DFT results

Compound; Space group; Case; Theory; Remark; Result
amorphous InGaZnO4; -; "In atom (bonded to 6 O; 2.60 Å from the defect) at an O vacancy holding two H (charge +2; as one H on metal and a hydroxyl; the missing O was bonded to 2 In, 1 Ga and 1 Zn; nearest metals In at 2.0 Å, Zn at 2.1 Å, Ga at 2.3 Å, In at 2.8 Å and Zn at 3.2 Å)"; LAK on r²SCAN geometries; "such values missed their lab check, which had only other elements; a learned potential made the glass"; ¹¹⁵In quadrupolar coupling constant C_Q 187 MHz
Si(100)(2×1)-Cl, one Cl atop each dimer atom; -; etch step (*Si)2(*SiCl)Si• + HBr(g) → (*Si)2(*SiCl)SiBr + H(g) (the dangling bond taking Br from HBr), 1.18 nm² cell; HSE06-D3(BJ)//r²SCAN+rVV10 with a ωB97M-V cluster correction; "r2SCAN+rVV10 missed its lab check on barriers; semilocal DFT tends to lower or remove radicals' barriers"; "barrier height measured from the adsorbed state 0.81 eV; energy of the TS referenced to the separated reactants 0.52 eV; reverse activation energy from the adsorbed products 0.30 eV; overall activation barrier including product desorption (maximum energy increase from any state to a subsequent one) 0.81 eV"
amorphous Si3N4 with 4.3 NH2 and 4.3 NH per nm²; -; reaction N-H* + Hf(NMe2)4 → N-Hf(NMe2)3* + HNMe2 (first ligand exchange), 1.16 nm² cell; transition-state theory on HSE06-D3(BJ)//r²SCAN+rVV10; "r2SCAN+rVV10 missed its lab check on barriers; a more strongly bound state lies off this path; its edge-sharing tetrahedra may be unusually reactive; one patch of a glass that a learned potential made"; "base-10 logarithm of the rate constant (s⁻¹) at 100 °C, with the adsorbed state as the initial state 8.8; base-10 logarithm of the rate constant (s⁻¹) at 200 °C, with the adsorbed state as the initial state 9.6; base-10 logarithm of the rate constant (s⁻¹) at 300 °C, with the adsorbed state as the initial state 10.1; base-10 logarithm of the rate constant (s⁻¹) at 400 °C, with the adsorbed state as the initial state 10.4"
beta-Ga2O3 (010) (clean surface); -; "surface Ga atom (bonded to 5 O; 1.7 Å below the adsorbate-free surface's top heavy atom) beside the adsorbed product of the step HfCl4 → HfCl3* + Cl*, coverage 0.73 per nm²"; HSE06 ΔSCF on r²SCAN+rVV10 geometries; "its lab check passed, but had no case like this; the surface is metastable, as it has a lower form; its calibration, in a metal, may not carry over; the product may have lower forms"; gallium 2p3/2 ionisation energy referred to the adsorbate-free surface's vacuum level after calibration against a single measured line 1124.07 eV
4H-SiC; P63mc, No. 186; Sr_C defect, on the 2a site with 4 Si neighbours at a mean 1.89 Å; r²SCAN with HSE06 band edges; a charge may not be stable; maximum stable charge state, q_max 5 e
hydroxylated m-ZrO2(-111) with 4.5 bridging OH/nm²; -; "HfCl4 adsorbed on a full inhibitor layer of trimethoxy(propyl)silane (bound by Si(nPr)(OMe)3 + H* → SiC5H13O2* + CH4O; 2.3 per nm²), less one molecule per cell,, 1.33 nm² cell"; ωB97M-V//r²SCAN+rVV10; not checked against measurements; molecular adsorption energy (negative if bound) -3.52 eV
Cu2O(100) with 5.6 bridging OH/nm² (model of native copper oxide); -; "reaction O-H* + MoCl5 → O-MoCl4* + HCl at a full inhibitor layer of (dimethylamino)trimethylsilane (bound by SiMe3(NMe2) + H* → SiC3H9* + C2H7N; 2.8 per nm²), 1.43 nm² cell"; optB88-vdW//r²SCAN+rVV10; "not checked against measurements; an unconfirmed saddle; its electronic state is in doubt; the adsorbed precursor is ionized, so this holds only at about one per cell"; barrier height measured from the adsorbed state 2.41 eV
neutral Si atom interacting with a neutral Ti atom in vacuum; -; lowest electronic state found, relative to the separate atoms; scalar-relativistic CCSD(T); not checked against measurements; "energy relative to the separated atoms at R = 1.1 Å 44.34 eV; energy relative to the separated atoms at R = 1.2 Å 27.96 eV; energy relative to the separated atoms at R = 1.3 Å 17.77 eV; energy relative to the separated atoms at R = 1.4 Å 11.24 eV; energy relative to the separated atoms at R = 1.5 Å 6.708 eV; energy relative to the separated atoms at R = 1.8 Å 0.205 eV"
bare (100) face of TiN; -; "reaction [C5HF6O2]* + MoCl5 → Cl* + [C5HF6O2]MoCl4* at a full inhibitor layer of hexafluoroacetylacetone (enol) (bound by Hhfac → C5HO2F6* + ½ H2; 2.8 per nm²), 1.78 nm² cell, gas at 10 Pa"; transition-state theory on optB88-vdW//r²SCAN+rVV10; "not checked against measurements; from a constrained structure, not a true saddle; the adsorbed precursor is ionized, so this holds only at about one per cell; with estimated vibrations"; log10 of the first-order rate constant for reaction of the adsorbed species, in s⁻¹, at 400 °C -15.8
MgF2(s); P42/mnm; etch reaction MgF2(s) + 2 CH4(g) → Mg(CH3)2(g) + 2 HF(g); ωB97M-V//r²SCAN+rVV10; only r2SCAN+rVV10 has a lab check's verdict; energy change of the overall reaction per etched atom 8.29 eV
the second transition state in the aqueous cleavage of the Si-O bond of Si(OH)F2-OSiH3 (a cluster model of SiO2) by water (helped by ethylenediamine); -; "3 further explicit waters, etchant at 1 mol/L, associative path; at this point: Si-O breaks"; B3LYP-D4/C-PCM; -; "interatomic distance r(Si-O) for the bond to the departing group 2.286 Å; abs(ν_imag) 182 cm^-1"
Pd3In; Pm-3m; -; r²SCAN + Boltzmann transport with electron-phonon scattering; this method missed its lab check; "intrinsic (phonon-limited) resistivity ρ at 295 K 9.92 micro-ohm cm; electron mean free path λ at 295 K, from the ρλ product and the phonon-limited resistivity 10.0 nm"
a-InGaZnO (In:Ga:Zn = 4:1:1); -; "O atom (of a hydroxyl; neighbours In at 2.24 Å (which has 6 O), In at 2.25 Å (6 O), In at 2.46 Å (5 O); H at 0.972 Å; 0.97 Å from the defect) at an O vacancy holding two H (charge +2; as one H on metal and a hydroxyl; the missing O was bonded to 4 In; nearest metals In at 2.1 Å, In at 2.2 Å, In at 2.3 Å, In at 2.7 Å and In at 3.6 Å)"; r²SCAN ΔSCF; "a learned potential made the glass; includes a lasting rearrangement of the glass; without the cell's charged background, about 0.2 eV higher per unit of positive charge"; ΔBE(O 1s) relative to the O mean in the defect-free film 1.79 eV
In3AlAs4; P-43m, No. 215; Y_Al defect, an ordered alloy, in the growth that favours it most, with chemical potentials relative to the elements of -2.95 eV for Y and -0.49 eV for Al; r²SCAN+rVV10 with HSE06 band edges; not checked against measurements; "E_form at the VBM (q = 0) 1.66 eV; E_form (EF at midgap) 1.66 eV"
rocksalt-phase Ga0.75Sc0.25N, O on 6.25% of anion sites, compensating cation vacancies on 2.08% of cation sites; -; stress-free, one quasi-random Ga35Sc12N45O3 cell; HSE06 on r²SCAN+rVV10 geometries; this method missed its lab check; theoretical band gap (counting any defect levels) 3.4 eV
(101) surface of α-cristobalite SiO2 with a single-silanol density of 4.9 nm⁻²; -; "C atom (in C9H23HfN3; bonded to 3 H and C; one of 3 alike) of the adsorbed product of the step O-Hf(NEtMe)3* + H → O-Hf(NEtMe)2(NMeCHMe)* + H2 (earlier: Hf(NEtMe)4 binds at O-H and loses NEtMe as HNEtMe), coverage 0.61 per nm²"; r²SCAN on r²SCAN+rVV10 geometries; the product may have lower forms; "ground-state q_Bader(C) -0.02 e; net Bader charge of the core-ionized carbon atom, core-hole charge included -1.10 e; adsorbate's uptake of Bader electrons in response to core ionisation (overstates the charge transfer) 0.08; initial-state C 1s CLS range over like atoms (max − min) 0.29 eV"